Benchmark for ZnI2 (R-3m)

Lattice constant c. Experiment gives 21.5 Å (CdCl2 type). Calculations give 20.31 Å with rev-vdW-DF2.

Lattice constant a. Experiment gives 4.25 Å (CdCl2 type). Calculations give 4.055 Å with rev-vdW-DF2.

Density. Measurements give 4.736 g/cm³ (trigonal R-3m) and 4.696 g/cm³ (CdCl2 type). Calculations give 5.499 g/cm³ with rev-vdW-DF2.